We ran ωB97M-V//ωB97X-D3(BJ) on gaseous RhMe2⁻ (anion of: dimethylrhodium) and found that its lowest-energy spin multiplicity is 1.